DFT results

Formula & Symmetry & Case & Method & Remark & Result \\
\hline
CTa & Fm-3m & N randomly substituted for C, 12.0 per 100 lattice sites, or 24% of the C sites, atoms at rest, averaged over directions & r2SCAN + Kubo-Greenwood on PBEsol geometries & not checked against measurements & ρ$_{res}$ 21.2 μΩ cm; concentration-normalised residual resistivity of the defects 1.8 μΩ cm per % of sites \\
a-InGaZnO$_4$ & - & O atom (bonded to 1 In, 1 Ga and 1 Zn; to 2 In and 1 Zn without the defect; 1.52 Å from the defect) at interstitial H (charge -1; as a hydroxyl; nearest metals Zn at 2.4 Å, Ga at 2.5 Å, Ga at 2.5 Å, In at 2.7 Å and Zn at 3.2 Å) & r2SCAN meta-GGA & such values missed their lab check; a learned potential made the glass; metals trap two of the electrons, and in HSE06 such forms are almost never as stable as charge +1; includes a lasting rearrangement of the glass & ¹⁷O QCC (C_Q) 3.89 MHz; quadrupole asymmetry parameter η 0.52 \\
Rh(111)–Ir(111) junction of two fcc metals & - & listed from the bottom up, strained by up to 0.6%, close-packed rows parallel & RPBE & the same calculation in r2SCAN missed its lab check; an idealized interface & W$_{ad}$ of the Rh/Ir interface with Rh below 3.96 J m⁻² \\
hydroxylated monoclinic ZrO2(-111), with 4.5 bridging OH per nm² & - & MoO2Cl2 adsorbed on a full inhibitor layer of acetylacetone (enol) (bound by Hacac + OH* → C5H7O2* + H2O; 3.0 per nm²), 1.33 nm² cell & transition-state theory on ωB97M-V//r2SCAN+rVV10 & not checked against measurements; with estimated vibrations & k$_B$ T² d ln k$_{des}$/dT for molecular desorption at 400 °C 0.93 eV; log10 k$_{des}$ (k$_{des}$ in s⁻¹) for desorption of the intact molecule at 250 °C 9.6; log10 k$_{des}$ (k$_{des}$ in s⁻¹) for desorption of the intact molecule at 400 °C 11.6; log10 k$_{des}$ (k$_{des}$ in s⁻¹) for desorption of the intact molecule at 550 °C 12.9 \\